Calculated properties

MoCuAl4 (I4/mmm) / DFT (r2SCAN) / volume 17.5 Å³ per atom
Ba2SrTi3O9 (P4mm, No. 99), nickel on the titanium site (Ni_Ti) (site 1 of 3), sublattice concentration 1/6 / r2SCAN0 (remark: doubtful) / calculated widest gap near the Fermi level 2.084 eV
Pd3Pb2S2 (R-3m) / mBJ / calculated gap between filled and empty levels 0.000 eV
Ga2S2Te (I41md, No. 109), neutral gallium monovacancy (V_Ga), supercell of 30 atoms / DFT (PBE) / mean outward shift of the defect site's first shell of neighbours -0.278 Å / largest shift of a host atom 1.143 Å
Sr2TiHfO6 (I4/m, No. 87) / RPBE (remark: doubtful: it includes the strain energy of another functional's geometry) / energy of formation -3.06 eV per atom
Hf2ZrTiCu4Si8 (I4mm) / PET-MAD-S 1.6 (machine-learned potential) / bulk modulus 128 GPa
Hf4ZrSe10 (C2/m, No. 12) / r2SCAN+D3(BJ) / calculated band gap 0.77 eV
Ti4S4TeSe3, chlorine on the selenium site (Cl_Se) in a sheet, sublattice concentration 1/9 / DFT (r2SCAN) / calculated gap between filled and empty levels 0.000 eV
Ge13Si3 (Cm) / DFT (PBE) / lattice constant a 26.44 Å / lattice constant b 4.041 Å / lattice constant c 6.982 Å
Si4GeC3 (P3m1, No. 156) / DFT (PBE) (remark: doubtful: the cell and its end members may not have kept one structure) / energy of mixing from SiC and SiGe in the P63mc structure 241.9 meV/atom
Cd2SeTe (P3m1, No. 156), (11-20) slab, 4.5 Å slab / DFT (r2SCAN) / calculated band gap 2.52 eV
ZrMo3Te8 (Pm, No. 6), iron on the molybdenum site (Fe_Mo) (site 2 of 3), sublattice concentration 1/6 / rVV10 / density of states within about 0.4 eV of the Fermi level 0.626 states/eV per atom / spin polarisation near the Fermi level -2.22 % / net spin moment of the cell 1.31 μB / largest spin moment on one atom 1.609 μB
wurtzite MgO (P63mc), (10-10) surface, 8.6 Å film / DFT (LDA) (remark: doubtful: it includes the strain energy of another functional's geometry) / surface energy 1.49 J/m² [observed: MgO (phase not stated): surface energy 1.2 J/m² (single crystal, 77 K, approximate mean effective surface energy to initiate cleavage, pre-cracked and tested at -196 C, double-cantilever beam cleavage)]
MoSeTe (P21/m, No. 11), 2D slab, 1-layer / PBE+D3(BJ) / density of states within about 0.2 eV of the Fermi level 0.323 states/eV per atom
In2Al3GaN6 (Cm) / PET-OMat-S+D3(BJ) (machine-learned potential) / longitudinal speed of sound in a polycrystal 7.370 km/s / transverse speed of sound in a polycrystal 4.122 km/s / elastic Debye temperature 593.3 K
Sn3Ge (P3m1, No. 156), (11-20) slab, H-terminated 4.5 Å slab / PBE+D3(BJ) / electron affinity 3.13 eV